First-principles data

tetragonal SrPtZn intermetallic (P4/nmm), (100) surface plane, 8.7 Å thick by r²SCAN => surface energy per unit area 0.90 J m⁻²